Calculated properties

With PBEsol+DMFT, we obtain for Fe$_{3}$NiZr$_{2}$ (space group P6$_{3}$/mmc) a maximum long-time d-shell magnetic moment in the paramagnetic phase of 0.834 μ_B and a highest instantaneous on-site magnetic moment of the d electrons of 1.956 μ_B.
Calculations on the (100) surface plane of As$_{6}$CoPd (space group C2/m) (8.4-Å-thick slab) with DFT-HSE06 yield a calculated VBM–CBM gap of 0.00 eV.
Calculations on the (010) surface plane of Al$_{2}$GeLa$_{8}$ (space group C2/m) (7.8-Å-thick slab) with DFT-PBEsol yield a density of states within about 0.2 eV of the Fermi energy of 1.292 states/eV per atom.
Calculations on a neutral Ge vacancy in SrNiGe2 (space group R-3m) (32-atom cell) with DFT-r2SCAN yield a mean outward relaxation of the nearest neighbours around the defect of 0.062 angstrom and a max. displacement of host atoms of 0.192 angstrom.
Calculations on CuGeTi (space group Pnma) with DFT-PBEsol yield an average volume per atom of 14.1 A^3/atom.
Calculations on FePRe (space group Pnma) with DFT-HSE06 (remark: doubtful: it includes the strain energy of another functional's geometry) yield a formation energy of -0.08 eV/atom.
With HSEsol, we obtain for a (010) surface slab of CuGe$_{2}$Sr$_{2}$ (thickness: approx. 9 Å, indexing: ordered cell, substitution: La for outermost Sr) a calculated VBM–CBM gap of 0.00 eV.
Calculations on Au on the Pd site (AuPd) in AsLuPd (space group P31m) (sublattice concentration 1/9) with AM05 yield a calculated E$_{LUMO}$ − E$_{HOMO}$ of 0.000 eV.
Calculations on Li substituting for Pd in kotulskite (PdTe) (space group P63/mmc) (1 in 16) with DFT-PBEsol yield a ΔE$_{sub}$ of -0.75 eV.
Calculations on CrGaRuV (space group F$\bar{4}$3m) with DFT-PBEsol (remark: doubtful) yield a magnetic moment per atom of 0.48 μ_B/atom.
With DFT-r2SCAN, we obtain for AgCu$_{2}$SbSe$_{4}$ (space group I$\bar{4}$2m) a unit-cell parameter a of 5.846 angstrom and a c of 11.30 angstrom.
Calculations on Ag on the Cd site (AgCd) in CdIn$_{2}$O$_{4}$ (cadmium indate) (space group I4$_{1}$/amd) (sublattice concentration 1/4) with DFT-PBEsol yield a ΔE$_{sub}$ of 3.14 eV.
Calculations on Cu$_{4}$Ga$_{2}$Y (space group I4/mmm) with DFT (LDA) yield a calculated VBM–CBM gap of 0.00 eV.
With HSE06@PBE, we obtain for HfSiO$_{4}$ (hafnium silicate) (space group I4$_{1}$md) a calculated VBM–CBM gap of 5.29 eV. In experiments on HfSiO4 (amorphous), the band gap is 6.0 eV.
With PET-MAD-S 1.6 (machine-learned potential), we obtain for a neutral Mg-on-Rh antisite (MgRh) (8-fold site) in BiMg$_{5}$Rh$_{6}$ (space group C2/m) (36-site supercell, all Δμ = 0 relative to the elemental phases) a formation energy E$_{f}$ of 0.65 eV.
With r²SCAN+rVV10, we obtain for a neutral Fe-on-Si antisite (FeSi) in Fe$_{10}$Si$_{2}$Zr (space group C2/m) (26-atom supercell) a density of states within about 0.4 eV of the Fermi energy of 0.553 states/eV per atom, a near-E$_{F}$ spin polarization of -23.06 %, a total spin moment per cell of 50.01 μ_B and a largest local spin magnetic moment μ$_{spin}$ of 2.881 μ_B.
With DFT (LDA), we obtain for the (311) surface plane of L1₂-ordered AgPt$_{3}$ (7.1-Å-thick slab) a work function φ of 5.62 eV.
With BLYP, we obtain for the (010) surface plane of N$_{5}$Nb$_{3}$Ti$_{2}$ (space group C2/m) (8.6-Å-thick slab) a density of states within about 0.2 eV of the Fermi energy of 0.413 states/eV per atom.
With optB88-vdW, we obtain for the (100) surface plane of baryte (barium sulfate) (13.3-Å-thick slab) an ionization energy of 4.95 eV.
Calculations on the (001) surface of Ba3SiO (space group Pnma) (3.7 Å film) with optB88-vdW (remark: doubtful: it includes the strain energy of another functional's geometry) yield a surface energy γ of 0.83 J m⁻².
With mBEEF, we obtain for the (11-20) surface of LaFe2Si (space group R3m) (7.8 Å film) a magnetic moment per atom of 0.97 μ_B/atom.
With HSE06+D3, we obtain for ordered CdI$_{1.25}$Br$_{0.75}$ (space group Pm) an average volume per atom of 34.7 A^3/atom.
With DFT-r2SCAN, we obtain for a neutral Al vacancy (site 1 of 3) in InAl3As4 (space group I212121) (32-atom cell, from the pure elements) a formation energy E$_{f}$ of 4.42 eV.
Calculations on Se on the C site (SeC) in 3R beta-CCuNS (space group R3m) (25% Se-doped) with DFT-r2SCAN yield a unit-cell parameter a of 3.815 angstrom, a c of 16.55 angstrom, an average distance from the impurity site to its closest neighbour of 1.668 angstrom and a volume change per atom of 3.133 %.
With GAM, we obtain for Ca2SnS2O2 (space group Pbam) a reciprocal of the direction-averaged inverse hole effective mass of 1.335 m₀.
With HSE03+SOC, we obtain for the (001) surface plane of GaInZn (space group C2/m) (17.9-Å-thick slab) (remark: doubtful: it includes the strain energy of another functional's geometry) a surface energy γ of 0.75 J m⁻².
Calculations on AsCuMg (space group P3m1) with PET-OMat-S (machine-learned potential) yield a formation energy of -0.29 eV/atom.
Calculations on Er on the Ti site (ErTi) in tetragonal perovskite lead titanate (sublattice concentration 1/8) with DFT-PBEsol yield a unit-cell parameter a of 3.872 angstrom, a c of 4.395 angstrom, a ⟨d$_{NN}$⟩ (dopant site, 5-fold coordination) of 2.121 angstrom and a volume change per atom of 3.748 %.
Calculations on Sn substituting for Ge in MgAg2GeS4 (space group Pmn21) (1 in 4) with OFR2 (remark: doubtful: it includes the strain energy of another functional's geometry) yield a ΔE$_{sub}$ of -0.05 eV.
With DFT-PBEsol, we obtain for the (110) surface plane of Cs$_{2}$PdS$_{2}$ (space group Cmc2$_{1}$) (10.6-Å-thick slab) a surface energy γ of 0.56 J m⁻².
With DFT-PBEsol, we obtain for La on the vanadium site ($\mathrm{La_{V}}$) in L12 Pd$_{3}$V (sublattice concentration 1/8) (remark: doubtful) a total spin moment per cell of 8.059 μ_B.
With r²SCAN+D4, we obtain for a neutral vacancy on the La sublattice (VLa) (site 2 of 2) in CaLa$_{2}$Se$_{4}$ (space group P2/m) (28-site supercell, all Δμ = 0 relative to the elemental phases) a formation energy E$_{f}$ of 9.41 eV.